Simulation summary

Calculations on hole-type charge carriers in wurtzite CdSe [P63mc, hexagonal] with HSE06 + SOC yield a Seebeck coefficient at 900 K and a carrier concentration of 1e+18 cm⁻³ of 664 uV/K, a Seebeck coefficient at 900 K and a carrier concentration of 1e+19 cm⁻³ of 466 uV/K, a Seebeck coefficient at 900 K and a carrier concentration of 1e+20 cm⁻³ of 273 uV/K and a Seebeck coefficient at 900 K and a carrier concentration of 1e+21 cm⁻³ of 119 uV/K.

With HSE06 hybrid DFT, we obtain for AgGaTeSe [Cc, monoclinic] a high-frequency relative permittivity of 7.96, a refractive index (RI) of 2.82, an optical birefringence of 0.034, a R (below E_g) of 0.227 and a clamped-ion polarisability of 18.2 Å³ per formula unit.